Relaxed structures from a DFT study of Ni on Si's site at the C core of the 90° Shockley partial in SiC (F-43m)

They can include metastable forms and reference structures, such as a clean host or a free molecule. Learned potentials proposed many of the starting structures, and made any amorphous part.

The defect in the perfect supercell (C288NiSi287, charge -1, net moment 3 μB), relaxed in r2SCAN:
576
Lattice="16.0065 -15.0911 0 16.0065 15.0911 0 0 0 12.3218" pbc="T T T"
C 16.007 -13.205 0
Si 17.784 -12.576 0
C 12.449 -10.688 0
C 17.784 -10.69 0
Si 14.227 -10.061 0
Si 19.563 -10.06 -0.001
C 8.892 -8.173 0
C 14.227 -8.174 0
C 19.561 -8.176 0
Si 10.67 -7.546 0
Si 16.006 -7.546 0
C 10.67 -5.659 0
C 16.005 -5.66 0
C 21.329 -5.659 0.008
Si 7.114 -5.03 0
Si 12.449 -5.031 0
Si 17.785 -5.032 0
C 7.114 -3.144 0
C 12.449 -3.145 0
C 17.784 -3.145 0
C 23.119 -3.143 0.002
C 28.458 -3.144 0
Si 3.556 -2.515 0
Si 8.892 -2.515 0
Si 14.229 -2.516 0
Si 19.566 -2.517 -0.001
C 3.557 -0.629 0
C 8.893 -0.629 0
C 14.228 -0.63 0
C 19.563 -0.629 0
C 24.894 -0.617 0.008
C 30.236 -0.628 0
Si -0.002 -0.001 0
Si 5.335 0 0
Si 10.671 0.001 0
Si 16.007 0 0
Si 21.344 -0.002 -0.001
C 5.335 1.885 0
C 10.671 1.885 0
C 16.007 1.886 0
C 21.342 1.887 0
C 26.677 1.889 0
Si 7.114 2.517 0
Si 12.45 2.516 0
Si 17.785 2.515 0
Si 23.121 2.515 0
Si 28.455 2.515 -0.001
C 7.114 4.399 0
C 12.45 4.398 0
C 17.785 4.401 0
C 23.12 4.403 0
Si 8.893 5.036 -0.001
Si 14.226 5.032 0
Si 19.563 5.03 0
Si 24.898 5.03 0
C 8.893 6.914 0
C 14.229 6.916 0
C 19.564 6.917 0
Si 16.004 7.546 0
Si 21.341 7.546 0
Si 10.672 7.556 0
C 16.009 9.432 0
C 21.343 9.432 0
Si 12.44 10.056 0
Si 17.784 10.06 0
C 17.786 11.947 0
Si 14.223 12.573 -0.001
C 10.714 9.401 0.072
Si 15.116 -12.577 1.54
C 15.116 -10.69 1.54
C 20.453 -10.69 1.54
Si 11.559 -10.061 1.54
Si 16.895 -10.061 1.54
C 11.559 -8.174 1.54
C 16.894 -8.175 1.54
C 22.231 -8.174 1.54
Si 8.003 -7.545 1.54
Si 13.338 -7.546 1.54
Si 18.674 -7.545 1.54
C 8.003 -5.659 1.54
C 13.338 -5.66 1.54
C 18.668 -5.659 1.543
C 24.008 -5.659 1.541
Si 9.781 -5.03 1.54
Si 15.117 -5.031 1.54
Si 20.45 -5.031 1.541
Si 25.794 -5.035 1.53
C 4.447 -3.144 1.54
C 9.782 -3.144 1.54
C 15.117 -3.145 1.54
C 20.451 -3.143 1.542
C 25.787 -3.143 1.541
Si 6.224 -2.515 1.54
Si 11.56 -2.515 1.54
Si 16.897 -2.516 1.54
Si 22.234 -2.518 1.537
Si 27.563 -2.52 1.536
C 0.89 -0.629 1.54
C 6.225 -0.629 1.54
C 11.56 -0.63 1.54
C 16.896 -0.629 1.54
C 22.23 -0.628 1.542
C 27.566 -0.629 1.54
Si 2.667 0 1.54
Si 8.003 0.001 1.54
Si 13.339 0 1.54
Si 18.675 -0.001 1.54
Si 24.009 0.003 1.541
Si 29.343 -0.003 1.539
C 2.668 1.886 1.54
C 8.003 1.885 1.54
C 13.339 1.884 1.54
C 18.674 1.886 1.54
C 24.007 1.892 1.543
C 29.345 1.886 1.54
Si 4.446 2.516 1.54
Si 9.782 2.517 1.54
Si 15.117 2.515 1.54
Si 20.453 2.515 1.54
Si 25.787 2.515 1.54
C 9.782 4.399 1.54
C 15.118 4.4 1.54
C 20.453 4.402 1.54
C 25.787 4.403 1.54
Si 6.226 5.033 1.539
Si 11.562 5.028 1.542
Si 16.895 5.031 1.54
Si 22.231 5.031 1.54
C 11.565 6.904 1.546
C 16.897 6.916 1.54
C 22.231 6.918 1.54
Si 13.337 7.547 1.541
Si 18.673 7.546 1.54
Si 8.007 7.55 1.536
C 13.352 9.432 1.546
C 18.676 9.432 1.54
Si 15.119 10.059 1.542
Si 20.453 10.061 1.54
C 15.12 11.947 1.54
Si 16.894 12.575 1.54
C 16.006 -13.205 3.08
Si 17.784 -12.576 3.08
C 12.448 -10.69 3.08
C 17.784 -10.69 3.08
Si 14.227 -10.062 3.08
Si 19.564 -10.06 3.08
C 8.892 -8.174 3.08
C 14.227 -8.175 3.08
C 19.563 -8.174 3.08
Si 10.67 -7.546 3.08
Si 16.006 -7.546 3.08
Si 21.344 -7.544 3.079
C 10.67 -5.659 3.08
C 16.003 -5.66 3.081
C 21.34 -5.659 3.081
Si 7.114 -5.03 3.08
Si 12.449 -5.031 3.08
Si 17.783 -5.031 3.081
Si 23.123 -5.032 3.077
C 7.114 -3.144 3.08
C 12.449 -3.145 3.08
C 17.783 -3.144 3.081
C 23.119 -3.144 3.08
C 28.456 -3.145 3.08
Si 3.557 -2.515 3.08
Si 8.893 -2.515 3.08
Si 14.228 -2.516 3.08
Si 19.564 -2.516 3.08
Si 24.901 -2.518 3.077
C 3.558 -0.629 3.08
C 8.893 -0.629 3.08
C 14.228 -0.631 3.08
C 19.562 -0.628 3.081
C 24.897 -0.627 3.081
C 30.234 -0.629 3.08
Si 5.335 0.001 3.08
Si 10.671 0 3.08
Si 16.007 -0.001 3.08
Si 21.343 -0.001 3.08
Si 26.676 -0.003 3.079
C 5.336 1.886 3.08
C 10.672 1.885 3.08
C 16.007 1.885 3.08
C 21.341 1.887 3.081
C 26.677 1.887 3.08
Si 7.115 2.517 3.08
Si 12.451 2.514 3.081
Si 17.785 2.515 3.08
Si 23.119 2.517 3.081
Si 28.455 2.513 3.08
C 7.114 4.402 3.08
C 12.452 4.395 3.082
C 17.785 4.401 3.08
C 23.119 4.404 3.081
Si 8.894 5.033 3.079
Si 14.228 5.03 3.081
Si 19.563 5.03 3.08
Si 24.898 5.03 3.08
C 8.893 6.917 3.08
C 14.231 6.914 3.081
C 19.564 6.917 3.08
Si 10.674 7.547 3.079
Si 16.006 7.545 3.081
Si 21.341 7.546 3.08
C 10.67 9.432 3.089
C 16.013 9.431 3.082
C 21.343 9.433 3.08
Si 12.448 10.057 3.079
Si 17.787 10.06 3.081
C 17.787 11.947 3.081
Si 14.226 12.573 3.079
Si 16.005 15.09 3.08
Si 15.116 -12.577 4.621
C 15.116 -10.69 4.621
C 20.453 -10.689 4.621
Si 11.559 -10.062 4.621
Si 16.895 -10.061 4.621
C 11.559 -8.174 4.621
C 16.895 -8.175 4.621
C 22.231 -8.174 4.621
Si 8.003 -7.545 4.621
Si 13.338 -7.546 4.621
Si 18.675 -7.545 4.621
C 8.003 -5.659 4.621
C 13.337 -5.66 4.621
C 18.672 -5.659 4.621
C 24.008 -5.658 4.62
Si 9.781 -5.03 4.621
Si 15.116 -5.031 4.621
Si 20.454 -5.031 4.621
Si 25.79 -5.032 4.621
C 4.447 -3.144 4.621
C 9.782 -3.144 4.621
C 15.116 -3.145 4.621
C 20.451 -3.144 4.621
C 25.786 -3.143 4.621
Si 6.225 -2.514 4.621
Si 11.56 -2.515 4.621
Si 16.896 -2.516 4.621
Si 22.233 -2.517 4.621
Si 27.565 -2.519 4.621
C 0.889 -0.629 4.621
C 6.225 -0.629 4.621
C 11.56 -0.63 4.621
C 16.895 -0.629 4.621
C 22.23 -0.628 4.621
C 27.566 -0.629 4.621
Si 2.667 0 4.621
Si 8.004 0.001 4.621
Si 13.34 -0.002 4.621
Si 18.674 0 4.621
Si 24.01 -0.002 4.621
Si 29.343 -0.003 4.621
C 2.668 1.886 4.621
C 8.004 1.886 4.621
C 13.34 1.882 4.621
C 18.674 1.886 4.621
C 24.008 1.888 4.621
C 29.345 1.886 4.621
Si 4.446 2.516 4.621
Si 9.783 2.517 4.621
Si 15.118 2.514 4.621
Si 20.452 2.515 4.621
Si 25.787 2.514 4.621
C 9.783 4.401 4.621
C 15.119 4.399 4.621
C 20.452 4.402 4.621
C 25.787 4.402 4.621
Si 6.226 5.033 4.621
Si 11.562 5.03 4.621
Si 16.896 5.03 4.621
Si 22.23 5.032 4.621
C 11.562 6.914 4.621
C 16.898 6.916 4.621
C 22.231 6.918 4.621
Si 8.006 7.548 4.621
Si 13.339 7.545 4.621
Si 18.674 7.545 4.621
C 13.342 9.431 4.621
C 18.679 9.432 4.621
Si 15.117 10.059 4.621
Si 20.454 10.061 4.621
C 15.118 11.946 4.621
Si 16.894 12.575 4.621
C 16.006 -13.205 6.161
Si 17.784 -12.576 6.161
C 12.448 -10.69 6.161
C 17.784 -10.69 6.161
Si 14.227 -10.062 6.161
Si 19.564 -10.06 6.161
C 8.892 -8.174 6.161
C 14.227 -8.175 6.161
C 19.563 -8.174 6.161
Si 10.67 -7.546 6.161
Si 16.006 -7.546 6.161
Si 21.344 -7.544 6.162
C 10.67 -5.659 6.161
C 16.003 -5.66 6.16
C 21.34 -5.659 6.16
Si 7.114 -5.03 6.161
Si 12.449 -5.031 6.161
Si 17.783 -5.031 6.16
Si 23.123 -5.032 6.164
C 7.114 -3.144 6.161
C 12.449 -3.145 6.161
C 17.783 -3.144 6.16
C 23.119 -3.144 6.161
C 28.456 -3.145 6.161
Si 3.557 -2.515 6.161
Si 8.893 -2.515 6.161
Si 14.228 -2.516 6.161
Si 19.565 -2.516 6.161
Si 24.901 -2.518 6.164
C 3.558 -0.629 6.161
C 8.893 -0.629 6.161
C 14.228 -0.631 6.161
C 19.562 -0.628 6.16
C 24.897 -0.627 6.16
C 30.234 -0.63 6.161
Si 5.335 0.001 6.161
Si 10.671 0 6.161
Si 16.007 -0.001 6.161
Si 21.343 -0.001 6.161
Si 26.676 -0.003 6.162
C 5.336 1.886 6.161
C 10.672 1.885 6.161
C 16.007 1.885 6.161
C 21.341 1.887 6.16
C 26.677 1.887 6.161
Si 7.115 2.517 6.161
Si 12.451 2.514 6.16
Si 17.785 2.515 6.161
Si 23.12 2.517 6.16
Si 28.455 2.513 6.161
C 7.114 4.402 6.161
C 12.452 4.395 6.159
C 17.785 4.401 6.161
C 23.119 4.404 6.16
Si 8.894 5.034 6.162
Si 14.228 5.03 6.16
Si 19.563 5.03 6.161
Si 24.898 5.03 6.161
C 8.893 6.917 6.161
C 14.231 6.914 6.16
C 19.564 6.917 6.161
Si 10.674 7.547 6.163
Si 16.006 7.545 6.16
Si 21.341 7.546 6.161
C 10.67 9.432 6.152
C 16.013 9.431 6.159
C 21.343 9.433 6.161
Si 12.448 10.057 6.163
Si 17.787 10.06 6.16
C 17.787 11.947 6.161
Si 14.225 12.573 6.162
Si 16.005 15.09 6.161
Si 15.116 -12.577 7.701
C 15.116 -10.69 7.701
C 20.453 -10.69 7.701
Si 11.559 -10.061 7.701
Si 16.895 -10.061 7.701
C 11.559 -8.174 7.701
C 16.894 -8.175 7.701
C 22.231 -8.174 7.702
Si 8.003 -7.545 7.701
Si 13.338 -7.546 7.701
Si 18.674 -7.545 7.701
C 8.003 -5.659 7.701
C 13.338 -5.66 7.701
C 18.668 -5.659 7.698
C 24.008 -5.659 7.7
Si 9.781 -5.03 7.701
Si 15.117 -5.031 7.701
Si 20.45 -5.031 7.7
Si 25.794 -5.035 7.711
C 4.447 -3.144 7.701
C 9.782 -3.144 7.701
C 15.117 -3.145 7.701
C 20.451 -3.143 7.7
C 25.787 -3.143 7.7
Si 6.224 -2.515 7.701
Si 11.56 -2.515 7.701
Si 16.897 -2.516 7.701
Si 22.234 -2.518 7.704
Si 27.563 -2.521 7.705
C 0.89 -0.629 7.701
C 6.225 -0.629 7.701
C 11.56 -0.63 7.701
C 16.896 -0.629 7.701
C 22.23 -0.628 7.7
C 27.566 -0.629 7.702
Si 2.667 0 7.701
Si 8.003 0.001 7.701
Si 13.339 0 7.701
Si 18.675 -0.001 7.702
Si 24.009 0.003 7.7
Si 29.343 -0.003 7.702
C 2.668 1.886 7.701
C 8.003 1.885 7.701
C 13.339 1.884 7.701
C 18.674 1.886 7.701
C 24.007 1.892 7.698
C 29.345 1.886 7.701
Si 4.446 2.516 7.701
Si 9.782 2.517 7.701
Si 15.117 2.515 7.701
Si 20.453 2.515 7.701
Si 25.787 2.515 7.701
C 9.782 4.399 7.701
C 15.118 4.4 7.701
C 20.453 4.402 7.701
C 25.787 4.403 7.701
Si 6.226 5.033 7.702
Si 11.562 5.029 7.699
Si 16.895 5.031 7.701
Si 22.231 5.031 7.701
C 11.565 6.903 7.696
C 16.897 6.916 7.701
C 22.231 6.918 7.701
Si 13.337 7.547 7.7
Si 18.673 7.546 7.701
Si 8.007 7.55 7.705
C 13.352 9.432 7.696
C 18.676 9.432 7.701
Si 15.119 10.059 7.699
Si 20.453 10.061 7.701
C 15.12 11.947 7.701
Si 16.894 12.575 7.701
C 16.007 -13.205 9.241
Si 17.784 -12.576 9.241
C 12.449 -10.688 9.241
C 17.784 -10.69 9.241
Si 14.227 -10.061 9.241
Si 19.563 -10.06 9.242
C 8.892 -8.173 9.241
C 14.227 -8.174 9.241
C 19.561 -8.176 9.241
Si 10.67 -7.546 9.241
Si 16.006 -7.546 9.241
Si 21.343 -7.544 9.243
C 10.67 -5.659 9.241
C 16.005 -5.66 9.241
C 21.329 -5.659 9.234
Si 7.114 -5.03 9.241
Si 12.449 -5.031 9.241
Si 17.785 -5.031 9.241
Si 23.125 -5.034 9.25
C 7.114 -3.144 9.241
C 12.449 -3.145 9.241
C 17.784 -3.145 9.241
C 23.119 -3.143 9.239
C 28.458 -3.144 9.241
Si 3.556 -2.515 9.241
Si 8.892 -2.515 9.241
Si 14.229 -2.516 9.241
Si 19.566 -2.517 9.242
Si 24.904 -2.518 9.25
C 3.557 -0.629 9.241
C 8.893 -0.629 9.241
C 14.228 -0.63 9.241
C 19.563 -0.629 9.241
C 24.894 -0.617 9.234
C 30.236 -0.628 9.241
Si 5.335 0 9.241
Si 10.671 0.001 9.241
Si 16.007 0 9.242
Si 21.344 -0.002 9.242
Si 26.675 -0.002 9.243
C 5.335 1.885 9.241
C 10.671 1.885 9.241
C 16.007 1.886 9.242
C 21.342 1.887 9.241
C 26.677 1.889 9.241
Si 7.114 2.517 9.241
Si 12.45 2.516 9.242
Si 17.785 2.515 9.242
Si 23.121 2.515 9.241
Si 28.455 2.515 9.242
C 7.114 4.399 9.241
C 12.45 4.398 9.241
C 17.785 4.401 9.241
C 23.12 4.403 9.241
Si 8.893 5.036 9.242
Si 14.226 5.032 9.241
Si 19.563 5.03 9.241
Si 24.898 5.03 9.241
C 8.892 6.914 9.241
C 14.229 6.916 9.241
C 19.564 6.917 9.241
Si 16.004 7.546 9.241
Si 21.341 7.546 9.241
Si 10.672 7.555 9.241
C 10.714 9.401 9.17
C 16.009 9.432 9.241
C 21.343 9.432 9.241
Si 12.44 10.056 9.241
Si 17.784 10.06 9.241
C 17.786 11.947 9.241
Si 14.223 12.573 9.242
Si 16.005 15.09 9.241
Si 15.117 -12.575 10.782
C 15.117 -10.688 10.781
C 20.449 -10.695 10.781
Si 11.559 -10.061 10.781
Si 16.896 -10.06 10.781
C 11.559 -8.174 10.781
C 16.894 -8.175 10.781
C 22.223 -8.187 10.781
Si 8.003 -7.545 10.781
Si 13.338 -7.546 10.781
Si 18.675 -7.545 10.781
Si 24.009 -7.535 10.782
C 8.003 -5.659 10.781
C 13.338 -5.659 10.781
C 18.671 -5.66 10.781
C 23.924 -5.689 10.782
Si 9.781 -5.03 10.781
Si 15.117 -5.031 10.781
Si 20.455 -5.033 10.781
Ni 25.788 -5.031 10.781
C 4.447 -3.144 10.781
C 9.782 -3.144 10.781
C 15.117 -3.145 10.781
C 20.452 -3.144 10.781
C 25.788 -3.054 10.781
Si 6.224 -2.515 10.781
Si 11.56 -2.515 10.781
Si 16.897 -2.516 10.781
Si 22.237 -2.52 10.781
Si 27.556 -2.519 10.782
C 0.889 -0.63 10.781
C 6.225 -0.629 10.781
C 11.56 -0.63 10.781
C 16.896 -0.629 10.781
C 22.231 -0.629 10.781
C 27.575 -0.618 10.781
Si 2.666 -0.001 10.781
Si 8.003 0.001 10.781
Si 13.339 0 10.781
Si 18.676 -0.001 10.782
Si 24.012 -0.002 10.781
Si 29.345 0.002 10.782
C 2.667 1.885 10.781
C 8.003 1.885 10.781
C 13.339 1.884 10.781
C 18.674 1.886 10.781
C 24.009 1.89 10.781
C 29.348 1.891 10.781
Si 4.445 2.514 10.781
Si 9.782 2.518 10.781
Si 15.117 2.516 10.781
Si 20.453 2.514 10.781
Si 25.788 2.515 10.781
C 9.782 4.4 10.781
C 15.118 4.401 10.781
C 20.453 4.402 10.781
C 25.788 4.403 10.781
Si 6.222 5.029 10.781
Si 11.56 5.035 10.781
Si 16.895 5.031 10.781
Si 22.231 5.031 10.781
C 11.561 6.913 10.781
C 16.896 6.916 10.781
C 22.231 6.918 10.781
Si 13.333 7.549 10.781
Si 18.673 7.546 10.781
C 13.342 9.432 10.781
C 18.676 9.432 10.781
Si 15.112 10.059 10.781
Si 20.452 10.061 10.781
C 15.118 11.947 10.782
Si 16.893 12.574 10.781
Si 21.343 -7.544 12.32
Si 23.125 -5.034 12.313
Si 24.904 -2.518 12.313
Si 26.676 -0.002 12.32
